First-principles data

With r2SCAN, we obtain for NiRhS$_{4}$ (space group P2$_{1}$/c) a field gradient Vzz (Ni) of -5.03 ×10²¹ V/m², a field gradient's asymmetry (Ni) of 0.38, a quadrupole coupling size (Ni) of 19.7 MHz, a highest NQR line (Ni) of 10.1 MHz, a field gradient Vzz (Rh) of -3.01 ×10²¹ V/m² and a field gradient's asymmetry (Rh) of 0.58.
Calculations on Cr$_{2}$LuSi$_{2}$ (space group I4/mmm) with r2SCAN yield a mean Bader charge (Lu) of 1.64 e, a mean Bader charge (Cr) of 0.43 e and a mean Bader charge (Si) of -1.25 e.
With r2SCAN, we obtain for Sc8MgZr2 (space group C2/m) a field gradient Vzz (Mg) of 0.19 ×10²¹ V/m², a field gradient's asymmetry (Mg) of 0.13, a quadrupole coupling size (Mg) of 0.930 MHz, a highest NQR line (Mg) of 0.278 MHz, a field gradient Vzz (Zr) of -2.35 ×10²¹ V/m² and a field gradient's asymmetry (Zr) of 0.97.
With r2SCAN, we obtain for Ca$_{2}$K$_{3}$O$_{6}$Pd (space group C2/m) a formation energy of -1.79 eV per atom.
Calculations on CaMgGa2 (space group Pnma) with r2SCAN yield a shear modulus of 31.0 GPa, a Young's modulus of 76.0 GPa, a Poisson ratio of 0.23, a density of 3.70 g/cm³, a hydrostatic bulk modulus of 45.9 GPa and a universal anisotropy index of 0.43.
With r²SCAN+rVV10, we obtain for K3CrPu3S8 (space group R-3m) a states at the Fermi level of 0.51 per eV per atom.
Calculations on C$_{20}$H$_{32}$Cl$_{2}$CuN$_{4}$O$_{12}$ (space group P-1) with r²SCAN+rVV10 yield a hole mass (at 7° from [011]) of 8.6 m_e.
Calculations on LaOPPd (space group P4/nmm) with r2SCAN yield a mean Bader basin volume (La) of 19.6 Å³, a mean Bader basin volume (Pd) of 17.7 Å³, a mean Bader basin volume (P) of 20.9 Å³ and a mean Bader basin volume (O) of 13.6 Å³.
With r2SCAN, we obtain for CuYZn$_{6}$ (space group R-3m) a formation energy of -0.20 eV per atom.
With r2SCAN, we obtain for As$_{2}$Gd$_{2}$O$_{2}$VZn (space group P-4m2) a volume of 17.6 Å³ per atom.
Calculations on C$_{16}$H$_{11}$FO$_{4}$ (space group P-1) with r²SCAN+rVV10 yield an energy above hull of 268 meV/atom, a cohesive energy of 5.31 eV/atom and a density of 1.57 g/cm³.
With r²SCAN shifted to the HSE06 gap, we obtain for Rb2ZnSn (space group Cmcm) a refractive index at long wavelengths of 3.04, an electronic permittivity of 9.23, a refractive index at 589 nm of 4.27, a birefringence at long wavelengths of 0.600, a birefringence at 589 nm of 1.666 and an onset of direct absorption at 1 per μm of 1.02 eV.
With r2SCAN, we obtain for Ba$_{4}$GeP (space group P4/mmm) a site moments (Ba) of 0.05 μB and a site moments (Ge) of -0.05 μB.
Calculations on HKNa$_{2}$O$_{2}$ (space group I4mm) with r²SCAN shifted to the HSE06 gap yield a refractive index at long wavelengths of 1.61, an electronic permittivity of 2.58, a refractive index at 589 nm of 1.64, a birefringence at long wavelengths of 0.048, a birefringence at 589 nm of 0.052 and a Abbe number of 26.
Calculations on Ni$_{5}$PSn (space group P4/mmm) with r2SCAN yield a plasma frequency of 3.98 eV, a rms Fermi velocity of 3.36 ×10⁵ m/s, a resistivity times mean free path of 12.1 ×10⁻¹⁶ Ω m², a lowest plasma frequency of 3.79 eV, a highest plasma frequency of 4.32 eV and a resistivity times mean free path along best axis of 11.6 ×10⁻¹⁶ Ω m².
With r2SCAN, we obtain for Au$_{6}$In (space group P4/mmm) a nearest neighbours (Au–Au) of 2.81 Å and a nearest neighbours (Au–In) of 2.86 Å.
Calculations on HfIn$_{5}$Rh (space group P4/mmm) with r2SCAN yield a nearest neighbours (Rh–In) of 2.73 Å, a nearest neighbours (In–In) of 2.99 Å and a nearest neighbours (Hf–In) of 3.12 Å.
Calculations on elpasolite F$_{6}$GaKRb$_{2}$ (space group Fm-3m) with r2SCAN yield a formation energy of -3.07 eV per atom.
Calculations on C$_{20}$H$_{30}$Br$_{2}$Th (space group Fmm2) with r²SCAN+rVV10 yield a gap slope with pressure of 2.5 meV/GPa, a calculated gap slope with log volume of -0.03 eV, a calculated least direct gap slope with log volume of -0.09 eV and a hydrostatic bulk modulus of 11.2 GPa.
With r2SCAN, we obtain for Fe$_{4}$ScTa (space group F-43m) a states at the Fermi level of 0.59 per eV per atom.
With r²SCAN+rVV10, we obtain for BP2H5 (space group P1) a volume of 11.2 Å³ per atom.
With r2SCAN, we obtain for NbRh$_{2}$V (space group P4/mmm) (remark: With all its spins parallel, the crystal lies 6.7 meV per spin above this order in r2SCAN, which is far more than in the model. So its spins don't follow the model, and none of these values can be relied on) a mean spins with what they induce (V) of 1.08 μB.
With r2SCAN, we obtain for LaBi3Ti3O12 (space group Pc) an energy above hull of 0.0 meV/atom, a cohesive energy of 5.75 eV/atom, a density of 7.50 g/cm³ and a formation energy with spin-orbit coupling of -2.570 eV/atom.
Calculations on CuIr$_{3}$La$_{2}$Si$_{4}$ (space group P-4m2) with r2SCAN yield a unscreened plasma energy of free electrons of 3.99 eV, a least unscreened plasma energy over polarisations of 2.07 eV, a lowest plasmon of 16.09 eV, a plasmonic quality −ε1/ε2 at 633 nm of 0.42, a sunlight absorbed by an opaque piece of 40 % and a daylight through a 10 nm film of 38 %.
Calculations on GeO$_{8}$Ti$_{3}$ (space group C222) with r2SCAN yield an electron mass (along c) of 0.71 m_e, an electron mass (along a) of 0.71 m_e and an electron mass (along b) of 21 m_e.
Calculations on Al$_{10}$MgRu$_{2}$ (space group Cmcm) with r2SCAN yield a wavelength (dip in reflectance) of 690 nm and a reflectance (dip in reflectance) of 54 %.
With r²SCAN+U, we obtain for AlBa$_{2}$F$_{11}$V$_{2}$ (space group P3$_{2}$) an electron mass (in the ab plane) of 1.6 m_e and an electron mass (along c) of 0.89 m_e.
Calculations on Au$_{4}$BaBiIn$_{2}$ (space group R-3m) with r2SCAN yield an elastic constant (C11) of 101 GPa, an elastic constant (C12) of 65.9 GPa, an elastic constant (C13) of 51.2 GPa, an elastic constant (C33) of 62.4 GPa, an elastic constant (C44) of 25.7 GPa and an elastic constant (C14) of -13.9 GPa.
With r2SCAN, we obtain for AlHf$_{2}$Zn$_{2}$ (space group P4/mbm) a width of hyperbolic range of 0.00 eV and a mean interband ε2 from 800 to 2500 nm of 29.
With r2SCAN, we obtain for HO$_{4}$ScSe (space group P-1) a r2SCAN gap without the coupling of 4.52 eV.
Calculations on YMg15 (space group P-6m2) with r2SCAN yield a reflectance (450 nm) of 82 %, a reflectance (550 nm) of 83 %, a reflectance (633 nm) of 84 % and a reflectance (650 nm) of 85 %.
Calculations on Sc3PdZn2 (space group P-3m1) with r2SCAN (remark: metallic, and in good metals electrons carry most of the heat) yield a bulk over shear modulus of 2.13, a longitudinal sound speed of 5.20 km/s, a transverse sound speed of 2.79 km/s, a mean sound speed of 3.12 km/s, a Debye temperature of 353 K and a minimum lattice thermal conductivity of 0.87 W/(m K).